Q: What does r2SCAN meta-GGA give for SrCu6Ga6 (Immm)?
A: The width of hyperbolic range is 0.00 eV and the mean interband ε2 from 800 to 2500 nm is 50.

Task: estimate the r2SCAN meta-GGA result for SrNi2IrGa4 (R-3m).
Answer: width of hyperbolic range 0.00 eV and mean interband ε2 from 800 to 2500 nm 23

Q: What does r2SCAN+rVV10 give for monoclinic TiNbS₄ (P2/m, monoclinic)?
A: The width of hyperbolic range is 0.25 eV and the mean interband ε2 from 800 to 2500 nm is 7.3.

Task: estimate the r2SCAN meta-GGA result for tetragonal Sc₂FeCu (P4/mmm, tetragonal).
Answer: width of hyperbolic range 0.00 eV and mean interband ε2 from 800 to 2500 nm 20

Q: What does r2SCAN meta-GGA give for tetragonal Rh₄ZnAl₅ (P4/mmm, tetragonal)?
A: The width of hyperbolic range is 0.00 eV and the mean interband ε2 from 800 to 2500 nm is 33.

Task: estimate the r2SCAN meta-GGA result for tetragonal Fe₂CuGa (P4/mmm, tetragonal).
Answer: width of hyperbolic range 0.00 eV and mean interband ε2 from 800 to 2500 nm 28

Q: What does r2SCAN meta-GGA give for Sr3In3Sn8 (Immm)?
A: The width of hyperbolic range is 0.00 eV and the mean interband ε2 from 800 to 2500 nm is 57.

Task: estimate the r2SCAN meta-GGA result for hexagonal PtGe (P6₃/mmc, hexagonal).
Answer: width of hyperbolic range 0.00 eV and mean interband ε2 from 800 to 2500 nm 16

Task: estimate the r2SCAN meta-GGA result for orthorhombic BaIn₅ (Cmmm, orthorhombic).
Answer: width of hyperbolic range 0.00 eV and mean interband ε2 from 800 to 2500 nm 62

Q: What does r2SCAN meta-GGA give for orthorhombic Zn₅Ge (Cmmm, orthorhombic)?
A: The width of hyperbolic range is 0.00 eV and the mean interband ε2 from 800 to 2500 nm is 63.

Task: estimate the r2SCAN meta-GGA result for orthorhombic Ca₂CuZn₅ (Cmcm, orthorhombic).
Answer: width of hyperbolic range 0.00 eV and mean interband ε2 from 800 to 2500 nm 56

Q: What does r2SCAN meta-GGA give for rhombohedral HfTaC₂ (R-3m, rhombohedral)?
A: The width of hyperbolic range is 0.00 eV and the mean interband ε2 from 800 to 2500 nm is 12.

Task: estimate the r2SCAN+U result for Ce7O12 (R-3).
Answer: width of hyperbolic range 0.00 eV and mean interband ε2 from 800 to 2500 nm 0.51

Task: estimate the r2SCAN meta-GGA result for Ca4GeAs (P4/mmm).
Answer: width of hyperbolic range 0.00 eV and mean interband ε2 from 800 to 2500 nm 0.34

Q: What does r2SCAN meta-GGA give for orthorhombic La₃Au₅Zn₆ (Immm, orthorhombic)?
A: The width of hyperbolic range is 0.00 eV and the mean interband ε2 from 800 to 2500 nm is 47.

Task: estimate the r2SCAN meta-GGA result for tetragonal MgZr₂Ni (P4mm, tetragonal).
Answer: width of hyperbolic range 0.00 eV and mean interband ε2 from 800 to 2500 nm 43

Q: What does r2SCAN meta-GGA give for orthorhombic V₂Co₃Ni₃ (Pmmm, orthorhombic)?
A: The width of hyperbolic range is 0.00 eV and the mean interband ε2 from 800 to 2500 nm is 51.

Task: estimate the r2SCAN meta-GGA result for Ca2Rh5Si4 (Fmmm).
Answer: width of hyperbolic range 0.00 eV and mean interband ε2 from 800 to 2500 nm 24

Q: What does r2SCAN meta-GGA give for trigonal Y₂Mg₃Ag₄ (P-3m1, trigonal)?
A: The width of hyperbolic range is 0.00 eV and the mean interband ε2 from 800 to 2500 nm is 36.

Task: estimate the r2SCAN meta-GGA result for orthorhombic BaNiSn₃ (Pmn2₁, orthorhombic).
Answer: width of hyperbolic range 0.00 eV and mean interband ε2 from 800 to 2500 nm 47

Task: estimate the r2SCAN meta-GGA result for Rh2WIn (P4/mmm).
Answer: width of hyperbolic range 0.00 eV and mean interband ε2 from 800 to 2500 nm 32

Task: estimate the r2SCAN meta-GGA result for tetragonal La₂YPt₄Ga₃ (P-4m2, tetragonal).
Answer: width of hyperbolic range 0.00 eV and mean interband ε2 from 800 to 2500 nm 35

Q: What does r2SCAN meta-GGA give for rhombohedral Cu₂ZnSi (R-3m, rhombohedral)?
A: The width of hyperbolic range is 0.00 eV and the mean interband ε2 from 800 to 2500 nm is 57.

Q: What does r2SCAN meta-GGA give for rhombohedral Ga₂Al₅ (R-3m, rhombohedral)?
A: The width of hyperbolic range is 0.00 eV and the mean interband ε2 from 800 to 2500 nm is 77.

Task: estimate the r2SCAN meta-GGA result for PdPt6Sn (P4/mmm).
Answer: width of hyperbolic range 0.00 eV and mean interband ε2 from 800 to 2500 nm 51

Task: estimate the r2SCAN meta-GGA result for Fe5IrPt2 (I4/mmm).
Answer: width of hyperbolic range 0.00 eV and mean interband ε2 from 800 to 2500 nm 31

Q: What does r2SCAN meta-GGA give for tetragonal Pu₂TcIn (P4/mmm, tetragonal)?
A: The width of hyperbolic range is 0.00 eV and the mean interband ε2 from 800 to 2500 nm is 59.

Task: estimate the r2SCAN meta-GGA result for orthorhombic Cu₂Zn₃ (Imma, orthorhombic).
Answer: width of hyperbolic range 0.00 eV and mean interband ε2 from 800 to 2500 nm 42

Task: estimate the r2SCAN meta-GGA result for orthorhombic Y₂NiAg (Amm2, orthorhombic).
Answer: width of hyperbolic range 0.00 eV and mean interband ε2 from 800 to 2500 nm 37

Task: estimate the r2SCAN meta-GGA result for Ba3RhC4 (C2/m).
Answer: width of hyperbolic range 0.02 eV and mean interband ε2 from 800 to 2500 nm 3.3

Q: What does r2SCAN meta-GGA give for Y2Pt5Cu2Ga (P4/mbm)?
A: The width of hyperbolic range is 0.00 eV and the mean interband ε2 from 800 to 2500 nm is 53.

Task: estimate the r2SCAN meta-GGA result for tetragonal Zr₃Ag₅ (P4/mmm, tetragonal).
Answer: width of hyperbolic range 0.00 eV and mean interband ε2 from 800 to 2500 nm 55